Simulation summary

gallium zirconium fluoride Ga₂ZrF₆ (#12) by r²SCAN+rVV10 -> linear pressure coefficient of Eg 413 meV/GPa, calculated band gap volume deformation potential -2.72 eV, inverse volume compressibility 6.6 GPa